First-principles data

Within HISS, the Ni3AgSn3 (0 1 0) surface (space group Cm, monoclinic) (6.1 Å slab) is found to have a calculated band gap of 0.00 eV.
Within DFT-LDA, the point defect Te_{P} (next to 4 Ga) in ordered In0.25Ga0.75P (space group Amm2, orthorhombic) (site fraction 1/16) (remark: doubtful: it includes the strain energy of another functional's geometry) is found to have a substitution energy of 1.04 eV.
Within DFT (PBEsol), the neutral point defect V_{C} (next to 1 Si) in GeSiCSn (space group Pm, monoclinic) (32-atom supercell, referenced to the pure elements) is found to have a formation energy of -0.79 eV.
Within HSE06 hybrid DFT, the Hf4MnRh3 (1 1 0) surface (space group P4/mmm, tetragonal) (6.8 Å slab) (remark: doubtful) is found to have a work function of 4.05 eV.
MnFe2Co4Pd2 (space group P3m1) was studied in vdW-DF-C09, where its density of states within about 0.4 eV of the Fermi level equals 1.320 states/eV per atom, its spin polarisation near the Fermi level equals -30.90 % and its largest spin moment on one atom equals 2.660 μB.
The (10-10) surface of NiAl5 (space group P-3m1) (7.3 Å film) was studied in r2SCAN meta-GGA, where its work function equals 4.31 eV.
Within rVV10, a freestanding sheet of C3N2H4I (space group C2/m, monoclinic) (layer count 2) is found to have a mean electron effective mass of 4.86 m_e.
Sr3SiS (space group Imma) was studied in vdW-DF, where its mean electron effective mass equals 0.16 m_e.
The point defect Fe_{Ni} in Mg3NiO4 (space group Pm-3m, cubic) (site fraction 1/8) was studied in r2SCAN+rVV10, where its largest spin moment on one atom equals 3.469 μB.
Ag3Bi3ZrS8 (space group R-3m) was studied in DFT (PBEsol), where its calculated band gap equals 0.56 eV.
Within r2SCAN+SOC, the (311) surface of W (space group Pm-3n) (5.9 Å film) (remark: doubtful: it includes the strain energy of another functional's geometry) is found to have a surface energy of 3.86 J/m2. Experimentally, W (Im-3m) has a mean surface energy of 2.9 J/m².
The (110) surface of Hf3TiPd2 (space group P4mm) (9.1 Å film) was studied in r2SCAN+SOC, where its density of states within about 0.2 eV of the Fermi level equals 0.837 states/eV per atom.
A thin (001)-oriented layer of Sc3Ir2Ga4 (film thickness ~14 Å, plane indexed on the ordered lattice, Zn replacing the outermost Ga atoms) was studied in DFT (PBEsol), where its work function equals 3.92 eV.
A freestanding sheet of ordered PtSe1.5Te0.5 (space group P2_1/m, monoclinic) (1-layer slab) was studied in DFT-LDA, where its electron affinity equals 5.06 eV.
A (101) film of RuIrCu (about 10 Å thick, with Rh for the outermost Cu) was studied in HISS, where its calculated band gap equals 0.00 eV.
Within r2SCAN meta-GGA, the neutral point defect V_{Mg} in Mg2PdGa8 (space group P4/mmm, tetragonal) (33-atom supercell, referenced to the pure elements) is found to have a formation energy of 0.27 eV.
Within DFT (PBEsol), the (010) surface of Li3OsO4 (space group C2/m) (4.3 Å film) (remark: not the ground state) is found to have a surface energy of 1.47 J/m2.
Within r2SCAN+D3(BJ), a freestanding sheet of NbW3S8 (space group Pm, monoclinic) (1-layer slab) is found to have a density of states within about 0.2 eV of the Fermi level of 0.265 states/eV per atom.
Within r2SCAN meta-GGA, Sc5Si3 (space group P6_3/mcm, hexagonal) is found to have a density of states within about 0.4 eV of the Fermi level of 0.598 states/eV per atom.
Within r2SCAN+rVV10, Ru2Co5 (space group R-3m, rhombohedral) is found to have a net magnetic moment of 1.42 μB/atom.
O substituting for C in Ti3AlC (space group Pm-3m) (1 in 8) was studied in vdW-DF2, where its density of states within about 0.4 eV of the Fermi level equals 0.901 states/eV per atom.
The point defect Pt_{Hg} in stannite-type Cu2HgSnTe4 (site fraction 1/4) was studied in HSE06 hybrid DFT, where its calculated gap between filled and empty levels equals 0.000 eV.
Within SOGGA, a freestanding sheet of CuB2C8N8 (space group C2/m, monoclinic) (1-layer slab) is found to have a net magnetic moment of 0.05 μB/atom.
Ag2AlGaTe4 (space group P2_1, monoclinic) was studied in DFT (PBEsol), where its mean electron effective mass equals 0.09 m_e.